Calculated properties

HfAgCsF6 (P312)
functional: r²SCAN
lowest zone-center optical phonon frequency (negative if imaginary): 18.93 cm^-1

AlGaAs2 (P2/m)
functional: DFT-LDA
remark: doubtful: it includes the strain energy of another functional's geometry
heat of formation: -0.18 eV/atom

SnNi3Ca2 (R-3m)
functional: GGA-PBEsol
resistivity ρ at 300 K: 23.4 μΩ cm

SnGeBi2S5 (R3m)
functional: rVV10
heat of formation: -0.45 eV/atom